Compound & Space group & Method & Magnetic moment [μB/atom] \\
\hline
MgHgCd₂S₄ & I4̄2m & r2SCANh & 0.00 \\